{"compound": "LaSn4", "space_group": "Imma", "method": "r2SCAN meta-GGA", "intensity reflection coefficient at 450 nm [%]": 67, "intensity reflection coefficient at 550 nm [%]": 70, "intensity reflection coefficient at 633 nm [%]": 72, "intensity reflection coefficient at 650 nm [%]": 73}
{"compound": "CaMg2Au2Ga2", "space_group": "R-3m, no. 166", "method": "r2SCAN meta-GGA", "intensity reflection coefficient at 450 nm [%]": 42, "intensity reflection coefficient at 550 nm [%]": 45, "intensity reflection coefficient at 633 nm [%]": 64, "intensity reflection coefficient at 650 nm [%]": 66}
{"compound": "Cu2SBr2", "space_group": "C2/m", "method": "r2SCAN meta-GGA", "intensity reflection coefficient at 450 nm [%]": 14, "intensity reflection coefficient at 550 nm [%]": 9, "intensity reflection coefficient at 633 nm [%]": 10, "intensity reflection coefficient at 650 nm [%]": 10}
{"compound": "ScZrRu", "space_group": "C2/m", "method": "r2SCAN meta-GGA", "intensity reflection coefficient at 450 nm [%]": 54, "intensity reflection coefficient at 550 nm [%]": 52, "intensity reflection coefficient at 633 nm [%]": 54, "intensity reflection coefficient at 650 nm [%]": 54}
{"compound": "Ti4GeAsN2", "space_group": "P-6m2", "method": "r2SCAN meta-GGA", "intensity reflection coefficient at 450 nm [%]": 53, "intensity reflection coefficient at 550 nm [%]": 54, "intensity reflection coefficient at 633 nm [%]": 56, "intensity reflection coefficient at 650 nm [%]": 55}
{"compound": "Ca3Pt2Ge4", "space_group": "C2/m", "method": "r2SCAN meta-GGA", "intensity reflection coefficient at 450 nm [%]": 46, "intensity reflection coefficient at 550 nm [%]": 46, "intensity reflection coefficient at 633 nm [%]": 53, "intensity reflection coefficient at 650 nm [%]": 53}
{"compound": "La4IrGa3", "space_group": "Pmm2, no. 25", "method": "r2SCAN meta-GGA", "intensity reflection coefficient at 450 nm [%]": 52, "intensity reflection coefficient at 550 nm [%]": 53, "intensity reflection coefficient at 633 nm [%]": 55, "intensity reflection coefficient at 650 nm [%]": 54}
{"compound": "BaCaCuGeSi2", "space_group": "Fmmm, no. 69", "method": "r2SCAN meta-GGA", "intensity reflection coefficient at 450 nm [%]": 42, "intensity reflection coefficient at 550 nm [%]": 43, "intensity reflection coefficient at 633 nm [%]": 41, "intensity reflection coefficient at 650 nm [%]": 41}
{"compound": "CaLaZn4", "space_group": "Immm, no. 71", "method": "r2SCAN meta-GGA", "intensity reflection coefficient at 450 nm [%]": 59, "intensity reflection coefficient at 550 nm [%]": 62, "intensity reflection coefficient at 633 nm [%]": 69, "intensity reflection coefficient at 650 nm [%]": 70}
{"compound": "BaPd2Zn2", "space_group": "I4/mmm, no. 139", "method": "r2SCAN meta-GGA", "intensity reflection coefficient at 450 nm [%]": 50, "intensity reflection coefficient at 550 nm [%]": 58, "intensity reflection coefficient at 633 nm [%]": 54, "intensity reflection coefficient at 650 nm [%]": 54}
{"compound": "Mg2InGa8", "space_group": "P4/mmm, no. 123", "method": "r2SCAN meta-GGA", "intensity reflection coefficient at 450 nm [%]": 85, "intensity reflection coefficient at 550 nm [%]": 85, "intensity reflection coefficient at 633 nm [%]": 85, "intensity reflection coefficient at 650 nm [%]": 85}
{"compound": "SrMgAuSn2", "space_group": "I-4m2, no. 119", "method": "r2SCAN meta-GGA", "intensity reflection coefficient at 450 nm [%]": 48, "intensity reflection coefficient at 550 nm [%]": 50, "intensity reflection coefficient at 633 nm [%]": 45, "intensity reflection coefficient at 650 nm [%]": 45}
{"compound": "Eu2Tc2O7", "space_group": "Fd-3m", "method": "r2SCAN meta-GGA", "intensity reflection coefficient at 450 nm [%]": 20, "intensity reflection coefficient at 550 nm [%]": 20, "intensity reflection coefficient at 633 nm [%]": 18, "intensity reflection coefficient at 650 nm [%]": 18}
{"compound": "TiCoGa5", "space_group": "P4/mmm, no. 123", "method": "r2SCAN meta-GGA", "intensity reflection coefficient at 450 nm [%]": 50, "intensity reflection coefficient at 550 nm [%]": 49, "intensity reflection coefficient at 633 nm [%]": 49, "intensity reflection coefficient at 650 nm [%]": 50}
{"compound": "Ba3YMg4", "space_group": "P4/mmm, no. 123", "method": "r2SCAN meta-GGA", "intensity reflection coefficient at 450 nm [%]": 53, "intensity reflection coefficient at 550 nm [%]": 48, "intensity reflection coefficient at 633 nm [%]": 47, "intensity reflection coefficient at 650 nm [%]": 47}
{"compound": "Mg2SnBi", "space_group": "P1", "method": "r2SCAN+rVV10", "intensity reflection coefficient at 450 nm [%]": 57, "intensity reflection coefficient at 550 nm [%]": 53, "intensity reflection coefficient at 633 nm [%]": 52, "intensity reflection coefficient at 650 nm [%]": 52}
{"compound": "Zr2TaMo3", "space_group": "R-3m", "method": "r2SCAN meta-GGA", "intensity reflection coefficient at 450 nm [%]": 62, "intensity reflection coefficient at 550 nm [%]": 65, "intensity reflection coefficient at 633 nm [%]": 63, "intensity reflection coefficient at 650 nm [%]": 63}
{"compound": "Zn2Ga3Al", "space_group": "Cmmm", "method": "r2SCAN meta-GGA", "intensity reflection coefficient at 450 nm [%]": 89, "intensity reflection coefficient at 550 nm [%]": 88, "intensity reflection coefficient at 633 nm [%]": 87, "intensity reflection coefficient at 650 nm [%]": 86}
{"compound": "SrGa", "space_group": "Cmcm", "method": "r2SCAN meta-GGA", "intensity reflection coefficient at 450 nm [%]": 42, "intensity reflection coefficient at 550 nm [%]": 46, "intensity reflection coefficient at 633 nm [%]": 50, "intensity reflection coefficient at 650 nm [%]": 48}
{"compound": "Co2ZnGa", "space_group": "P4/mmm, no. 123", "method": "r2SCAN meta-GGA", "intensity reflection coefficient at 450 nm [%]": 49, "intensity reflection coefficient at 550 nm [%]": 53, "intensity reflection coefficient at 633 nm [%]": 52, "intensity reflection coefficient at 650 nm [%]": 52}
{"compound": "Y2NiRu", "space_group": "Fm-3m", "method": "r2SCAN meta-GGA", "intensity reflection coefficient at 450 nm [%]": 41, "intensity reflection coefficient at 550 nm [%]": 44, "intensity reflection coefficient at 633 nm [%]": 50, "intensity reflection coefficient at 650 nm [%]": 52}
{"compound": "TaVAl2", "space_group": "I4/mmm, no. 139", "method": "r2SCAN meta-GGA", "intensity reflection coefficient at 450 nm [%]": 48, "intensity reflection coefficient at 550 nm [%]": 51, "intensity reflection coefficient at 633 nm [%]": 60, "intensity reflection coefficient at 650 nm [%]": 61}
{"compound": "LaBi2O4Se", "space_group": "P4/mmm", "method": "r2SCAN meta-GGA", "intensity reflection coefficient at 450 nm [%]": 19, "intensity reflection coefficient at 550 nm [%]": 17, "intensity reflection coefficient at 633 nm [%]": 15, "intensity reflection coefficient at 650 nm [%]": 14}
{"compound": "ordered BaPt3Sn0.5Si0.5", "space_group": "C2/m, no. 12", "method": "r2SCAN meta-GGA", "intensity reflection coefficient at 450 nm [%]": 53, "intensity reflection coefficient at 550 nm [%]": 53, "intensity reflection coefficient at 633 nm [%]": 54, "intensity reflection coefficient at 650 nm [%]": 54}
{"compound": "ordered Ba0.5Sr0.5Ge", "space_group": "Pmc21, no. 26", "method": "r2SCAN meta-GGA", "intensity reflection coefficient at 450 nm [%]": 45, "intensity reflection coefficient at 550 nm [%]": 41, "intensity reflection coefficient at 633 nm [%]": 42, "intensity reflection coefficient at 650 nm [%]": 41}
{"compound": "Sr4AlSn3", "space_group": "Pmm2", "method": "r2SCAN meta-GGA", "intensity reflection coefficient at 450 nm [%]": 41, "intensity reflection coefficient at 550 nm [%]": 46, "intensity reflection coefficient at 633 nm [%]": 41, "intensity reflection coefficient at 650 nm [%]": 40}
{"compound": "Ag2PSe4", "space_group": "Cmcm, no. 63", "method": "r2SCAN meta-GGA", "intensity reflection coefficient at 450 nm [%]": 29, "intensity reflection coefficient at 550 nm [%]": 24, "intensity reflection coefficient at 633 nm [%]": 19, "intensity reflection coefficient at 650 nm [%]": 18}
{"compound": "Ti6CoSe2", "space_group": "P-62m, no. 189", "method": "r2SCAN meta-GGA", "intensity reflection coefficient at 450 nm [%]": 48, "intensity reflection coefficient at 550 nm [%]": 56, "intensity reflection coefficient at 633 nm [%]": 61, "intensity reflection coefficient at 650 nm [%]": 62}
{"compound": "BaMg3Al2", "space_group": "C2/m", "method": "r2SCAN meta-GGA", "intensity reflection coefficient at 450 nm [%]": 65, "intensity reflection coefficient at 550 nm [%]": 59, "intensity reflection coefficient at 633 nm [%]": 59, "intensity reflection coefficient at 650 nm [%]": 58}
{"compound": "SrIn5", "space_group": "P6/mmm, no. 191", "method": "r2SCAN meta-GGA", "intensity reflection coefficient at 450 nm [%]": 79, "intensity reflection coefficient at 550 nm [%]": 82, "intensity reflection coefficient at 633 nm [%]": 83, "intensity reflection coefficient at 650 nm [%]": 83}
{"compound": "ScCuGe", "space_group": "P-62m, no. 189", "method": "r2SCAN meta-GGA", "intensity reflection coefficient at 450 nm [%]": 46, "intensity reflection coefficient at 550 nm [%]": 48, "intensity reflection coefficient at 633 nm [%]": 49, "intensity reflection coefficient at 650 nm [%]": 49}
{"compound": "Mg6Pd2Cu", "space_group": "P-3m1, no. 164", "method": "r2SCAN meta-GGA", "intensity reflection coefficient at 450 nm [%]": 67, "intensity reflection coefficient at 550 nm [%]": 67, "intensity reflection coefficient at 633 nm [%]": 64, "intensity reflection coefficient at 650 nm [%]": 64}